Computed values

[r2SCAN+rVV10] Zn₃PBr₂Cl (Pm): average Bader volume per Zn atom = 14.7 Å^3, average Bader volume per P atom = 27.1 Å^3, average Bader volume per Br atom = 35.5 Å^3, average Bader volume per Cl atom = 32.9 Å^3